First-principles data

According to PBE, ordered Hf$_{0.5}$Zr$_{0.5}$N (space group No. 156) has a heat of formation of -1.72 eV per atom.
According to PBE, Y6GaAlC2 (space group P4/mmm) (remark: doubtful) has an electronic density of states near the Fermi level (within about 0.2 eV) of 0.238 states/eV per atom.
At the PBEsol level, MnP-type NiSi shows a D(E$_F$) of 0.260 states/eV per atom.
At the PBE+D3(BJ) level, Bi$_6$Te$_5$Se (space group No. 156) (-2% uniaxial strain along [1-100]) shows an a of 4.330 Å, a c-axis length of 23.84 Å, a ρ$_{calc}$ of 8.351 g cm⁻³, a mean nearest-neighbour (NN) spacing of 3.069 Å, a minimum first-shell coordination distance d$_{min}$ of Bi of 3.037 Å and a maximum first-shell bond length around bismuth of 3.243 Å.
According to PBE+U, Eu3Ni3Sb4 (space group I-43d) has a cell volume per atom of 23.5 Å^3/atom.
At the PBEsol level, AlBNAs (space group Pmm2) (at 12 GPa) shows an a of 2.661 Å, a lattice parameter b of 3.520 Å, a c-axis length of 4.812 Å, a ρ$_{calc}$ of 4.669 g cm⁻³, a mean nearest-neighbour (NN) spacing of 1.781 Å and a minimum first-shell coordination distance d$_{min}$ of N of 1.549 Å.
At the PBE level, RuO$_2$ (space group No. 141) (remark: doubtful: it includes the strain energy of another functional's geometry) shows a heat of formation of -0.84 eV per atom. In the lab, RuO2 (P42/mnm) shows a formation enthalpy of -305 kJ/mol.
According to revPBE, Ni$_6$InSn (space group No. 123) has a net magnetization of 0.10 μ_B/atom.